DFT results

## Au6SnGe3Si6P12 (R3m), temperature: 300
Boltzmann equation in the hybrid HSE06 results
lattice contribution to the thermal conductivity at 300 K, minimized over direction (Boltzmann equation, HSE06 hybrid functional): 0.38 W/m·K
max/min LTC anisotropy at 300 K (DFT-HSE06 + BTE): 1.60
mean relative phonon linewidth at 300 K (HSE06): 6.1 %
coherence fraction κC/κL at 300 K (HSE06, BTE): 43.10 %

## trigonal B22P3Se4 (P-3m1)
r2SCAN meta-GGA results
mass density: 3.33 g/cm3
ΔE vs. competing phases: 48 meV/atom
cohesive energy Ec: 5.65 eV atom⁻¹

## orthorhombic CsSnBi (C2221), (111)-oriented surface
r2SCAN meta-GGA results
surface energy per unit area: 0.17 J m-2

## orthorhombic Ti2WB4 (Imm2)
r2SCAN meta-GGA results
mass density: 8.06 g/cm3
ΔE vs. competing phases: 23 meV/atom
cohesive energy Ec: 6.95 eV atom⁻¹
density of states at the Fermi energy: 0.11 per eV per atom

## triclinic BC20BrF14 (P-1)
G0W0@r2SCAN, before the exciton results
theoretical G₀W₀ quasiparticle gap (excitonic effects neglected): 4.05 eV

## HfSe2S (P21/m)
HSE06 hybrid DFT results
theoretical band gap: 0.73 eV

## monoclinic RhIrSe3 (P21/c)
HSE06 hybrid DFT results
theoretical lowest direct bandgap: 0.60 eV

## orthorhombic BaCu14O8 (Pban)
r2SCAN+U results
average volume per atom: 14.3 Å³/atom

## CaCuNiO4 (Pnma)
r2SCAN meta-GGA results
mass density: 5.43 g/cm3
ΔE vs. competing phases: 50 meV/atom
cohesive energy Ec: 4.71 eV atom⁻¹
density of states at the Fermi energy: 0.30 per eV per atom

## Tl3InSe4 (I-42m), temperature: 600, bands: hse06, carriers: electrons, doping: 19
AMSET without the carriers' screening of phonons (r2SCAN's bands fitted to HSE06's, with spin-orbit coupling) results
thermoelectric power from AMSET for 10¹⁹ electrons/cm³ at 600 K: -371 uV/K
AMSET-calculated power factor (PF) at 600 K, maximised over electron concentration: 10.4 μW/(cm K²)
n-type PF_max at 600 K (AMSET, best axis): 12.0 μW/(cm K²)
n-type power factor anisotropy at 600 K (AMSET, best-axis peak over worst-axis value at the same doping): 1.3
zT_max (n-type, 600 K, assumed κ_lat): 0.46

## orthorhombic MgGaAlO4 (Imma)
r2SCAN meta-GGA results
net magnetic moment μ: 0.00 μB/atom

## rhombohedral KMoF7 (R3)
r2SCAN+rVV10 results
enthalpy of formation: -2.87 eV atom⁻¹

## cubic Y4MnGa12 (Im-3m)
r2SCAN, at 300 K with vibrations results
phonon-corrected volume V at 300 K from the r2SCAN meta-GGA: 18.84 Å³/atom

## CdI2-type silicon disulfide (P-3m1)
r2SCAN+rVV10 results
bulk elastic modulus: 46 GPa

## cubic ZnBe3Te4 (P-43m)
r2SCAN meta-GGA results
net magnetic moment μ: 0.00 μB/atom

## trigonal MgSi11C11 (P3m1)
DFT (PBEsol) results
bulk elastic modulus: 204 GPa

## tetragonal BeInAlS4 (I-4)
r2SCAN+rVV10 results
average volume per atom: 20.4 Å³/atom

## Ca2(O2)F2 (P63/mmc)
r2SCAN+rVV10 results
enthalpy of formation: -3.17 eV atom⁻¹

## MgCd4S5 (I-4), (310) surface
r2SCAN+rVV10 results
surface energy per unit area: 0.78 J m-2

## orthorhombic AlGePN4 (I212121)
r2SCAN meta-GGA results
mass density: 4.32 g/cm3
ΔE vs. competing phases: -18 meV/atom
cohesive energy Ec: 4.99 eV atom⁻¹

## rhombohedral MgAs2Te4 (R-3m), temperature: 300, bands: hse06, carriers: electrons, doping: 19
strained cells' stresses (r2SCAN+rVV10) results
longitudinal modulus M passed to AMSET: 64 GPa

## monoclinic Pb2Cu2Sn2Se3S2 (C2/m)
r2SCAN meta-GGA results
mass density: 6.56 g/cm3
cohesive energy Ec: 3.44 eV atom⁻¹

## ZrNb2 (P-3m1), spin-orbit: if heavy
isotropic Eliashberg theory in r2SCAN results
r2SCAN-based isotropic Migdal–Eliashberg critical temperature corrected for spin-orbit interaction where applicable: 15.9 K

## orthorhombic AlAs (aluminum arsenide) (Pbam), (100)-oriented surface
r2SCAN meta-GGA results
VBM depth below vacuum: 5.67 eV
observed: AlAs (F-43m): ionisation energy = 6 eV